Simulation summary

## MoReS$_4$, nanosheet
LDA results
electronic density of states near the Fermi level (within about 0.2 eV): 0.555 states/eV per atom

## NiSi (Pm-3m), on the lattice of NiAl
PBE results
electronic density of states near the Fermi level (within about 0.2 eV): 0.389 states/eV per atom
mean Fermi velocity ⟨v$_F$⟩: 6.429 10⁵ m/s
maximum atom-resolved spin moment: 0.000 μ_B

## TaTi$_3$Si$_4$ (Pmmm)
SCAN results
electronic density of states near the Fermi level (within about 0.2 eV): 0.509 states/eV per atom

## NbVCSi (R3m)
PBEsol results
electronic density of states near the Fermi level (within about 0.2 eV): 0.908 states/eV per atom
mean Fermi velocity ⟨v$_F$⟩: 3.482 10⁵ m/s

## hexagonal close-packed Os, +3% biaxial strain in the (11-20) plane
PBEsol results
electronic density of states near the Fermi level (within about 0.2 eV): 0.644 states/eV per atom
mean Fermi velocity ⟨v$_F$⟩: 7.497 10⁵ m/s
E$_{strained}$ − E$_{unstrained}$: 69.16 meV per atom
average in-plane stress (σ$_{xx}$ + σ$_{yy}$)/2 (tensile > 0): 25.06 GPa

## SnSb (P-6m2)
PBE results
electronic density of states near the Fermi level (within about 0.2 eV): 0.530 states/eV per atom

## SbGa4P3As2 (R3m)
AM05 results
electronic density of states near the Fermi level (within about 0.2 eV): 0.226 states/eV per atom

## SrRu$_2$PbO$_6$ (P4/mmm), at 2 GPa
r2SCAN results
electronic density of states near the Fermi level (within about 0.2 eV): 0.979 states/eV per atom

## Li$_4$AgInSn$_2$ (R-3m)
TPSS results
electronic density of states near the Fermi level (within about 0.2 eV): 0.320 states/eV per atom

## Pt$_2$CuIn (P4/mmm), +2% uniaxial strain along [100], other dimensions held
PBE results
electronic density of states near the Fermi level (within about 0.2 eV): 0.276 states/eV per atom
E$_{strained}$ − E$_{unstrained}$: 3.954 meV per atom
σ$_{uniaxial}$ (tensile > 0): 4.185 GPa

## hexagonal FeSe (P63/mmc)
PBEsol results
electronic density of states near the Fermi level (within about 0.2 eV): 1.122 states/eV per atom
mean Fermi velocity ⟨v$_F$⟩: 2.966 10⁵ m/s
spin polarization ratio near the Fermi energy: -43.75 %
maximum atom-resolved spin moment: 2.279 μ_B

## TaVRe (Imma), +2% uniaxial strain along [001]
PBEsol results
electronic density of states near the Fermi level (within about 0.2 eV): 0.923 states/eV per atom
E$_{strained}$ − E$_{unstrained}$: 3.515 meV per atom
σ$_{uniaxial}$ (tensile > 0): 3.654 GPa

## BaNi$_2$PAs (I4mm)
LDA results
electronic density of states near the Fermi level (within about 0.2 eV): 0.729 states/eV per atom

## TaNbN (Cm), +3% biaxial strain in the (001) plane
PBEsol results
electronic density of states near the Fermi level (within about 0.2 eV): 0.384 states/eV per atom
E$_{strained}$ − E$_{unstrained}$: 32.32 meV per atom
average in-plane stress (σ$_{xx}$ + σ$_{yy}$)/2 (tensile > 0): 13.21 GPa

## CPb$_3$ (P-4m2)
SCAN results
electronic density of states near the Fermi level (within about 0.2 eV): 0.517 states/eV per atom

## ZrAgZnC$_2$ (I-4m2)
LDA results
electronic density of states near the Fermi level (within about 0.2 eV): 0.445 states/eV per atom

## LaZn$_5$ (P6/mmm), -2.4% biaxial strain in the (0001) plane, other dimensions held
PBEsol results
electronic density of states near the Fermi level (within about 0.2 eV): 0.360 states/eV per atom
average in-plane stress (σ$_{xx}$ + σ$_{yy}$)/2 (tensile > 0): -5.322 GPa

## Pb$_4$Te$_2$SeS (Cm)
PBEsol results
remark: doubtful
electronic density of states near the Fermi level (within about 0.2 eV): 0.116 states/eV per atom

## CdTiO2S (P4/mmm)
optB88-vdW results
electronic density of states near the Fermi level (within about 0.2 eV): 0.143 states/eV per atom

## ordered Mg$_{0.5}$Zn$_{2.5}$Sb$_2$ (P-42m)
r2SCAN results
remark: doubtful
electronic density of states near the Fermi level (within about 0.2 eV): 0.167 states/eV per atom

## CuAl2 (I4/mmm), +2.4% biaxial strain in the (001) plane
AM05 results
electronic density of states near the Fermi level (within about 0.2 eV): 0.376 states/eV per atom
mean Fermi velocity ⟨v$_F$⟩: 10.80 10⁵ m/s

## PbVO2S (P4/mmm), at 3 GPa
PBE results
electronic density of states near the Fermi level (within about 0.2 eV): 0.321 states/eV per atom
spin polarization ratio near the Fermi energy: 76.56 %
maximum atom-resolved spin moment: 1.038 μ_B

## TiMoRh3Co3 (P4mm), -0.8% biaxial strain in the (001) plane
PBEsol results
electronic density of states near the Fermi level (within about 0.2 eV): 0.769 states/eV per atom
E$_{strained}$ − E$_{unstrained}$: 2.138 meV per atom
average in-plane stress (σ$_{xx}$ + σ$_{yy}$)/2 (tensile > 0): -3.591 GPa

## La$_3$V$_3$Tl$_2$C$_2$ (P-4m2)
PBEsol results
electronic density of states near the Fermi level (within about 0.2 eV): 0.825 states/eV per atom
spin polarization ratio near the Fermi energy: 29.40 %
maximum atom-resolved spin moment: 1.635 μ_B